With r2SCAN, we obtain for PrBiO3 [P3m1, no. 156] (remark: 4f moments left out) a magnetic moment of 0.00 μ_B/atom.

Calculations on BaBe2N2 [I4/mcm] with r2SCAN yield a magnetic moment of 0.00 μ_B/atom.

With r2SCAN+rVV10, we obtain for chalcopyrite CuAlS2 a magnetic moment of 0.00 μ_B/atom.

With r2SCAN, we obtain for LaPdIn [P-62m] a magnetic moment of 0.00 μ_B/atom.

With r2SCAN+rVV10, we obtain for α-CdSO4 a magnetic moment of 0.00 μ_B/atom.

With r2SCAN, we obtain for CdHfO3 [R-3, no. 148] a magnetic moment of 0.00 μ_B/atom.

Calculations on HfZrGe2 [Amm2] with r2SCAN yield a magnetic moment of 0.00 μ_B/atom.

Calculations on Hf2Sb [I4/mmm, no. 139] with r2SCAN+rVV10 yield a magnetic moment of 0.13 μ_B/atom.

With r2SCAN, we obtain for KLaBe4N4 [P4/mcc, no. 124] a magnetic moment of 0.00 μ_B/atom.

Calculations on CePdP [P6_3/mmc, no. 194] with r2SCAN+rVV10 yield a magnetic moment of 0.00 μ_B/atom.

Calculations on Ca2AlNbO6 [R-3] with r2SCAN yield a magnetic moment of 0.00 μ_B/atom.

Calculations on TaN [P-62m] with r2SCAN+rVV10 yield a magnetic moment of 0.00 μ_B/atom.

With HSE06, we obtain for wurtzite BeTe a magnetic moment of 0.00 μ_B/atom.

Calculations on ZnTiN2 [P3m1] with HSE06+D3 yield a magnetic moment of 0.00 μ_B/atom.

With r2SCAN, we obtain for HfBH [Cmcm] a magnetic moment of 0.00 μ_B/atom.

Calculations on CsPt2Ag3 [P6/mmm, no. 191] with PBE yield a magnetic moment of 0.00 μ_B/atom.

With r2SCAN+D4, we obtain for Te2SO7 [Pmn2_1, no. 31] a magnetic moment of 0.00 μ_B/atom.

With r2SCAN, we obtain for AlSi38BC38N2 [Pm, no. 6] a magnetic moment of 0.00 μ_B/atom.

Calculations on CoRhO3 [R3c] with r2SCAN yield a magnetic moment of 0.00 μ_B/atom.

Calculations on CdP2H6Br2 [Cmcm, no. 63] with r2SCAN+D4 yield a magnetic moment of 0.00 μ_B/atom.

Calculations on Ce(HPO3)2 [P-3m1, no. 164] with r2SCAN+rVV10 yield a magnetic moment of 0.00 μ_B/atom.

With r2SCAN, we obtain for NaScSe2 [R-3m, no. 166] a magnetic moment of 0.00 μ_B/atom.

With r2SCAN, we obtain for CsLiZn2Sb2 [P-3m1, no. 164] a magnetic moment of 0.00 μ_B/atom.

With r2SCAN, we obtain for TiPtAl3 [I4/mmm, no. 139] a magnetic moment of 0.00 μ_B/atom.